| crystal | symmetry | functional | computed direct band gap [eV] | computed band gap including spin-orbit coupling [eV] |
|---|---|---|---|---|
| palladium tantalum fluoride PdTaF6 | C2/m, no. 12 | r2SCAN+rVV10 | 1.39 | 1.34 |